DFT results

CuBr (Pa-3)
functional: r²SCAN+D4
calculated band gap: 0.62 eV
measured: CuBr (γ, F-43m): band gap = 2.91 eV (298 K, direct)

C₂LiTi₃ (P6₃/mmc, no. 194)
functional: r²SCAN
bulk modulus: 86 GPa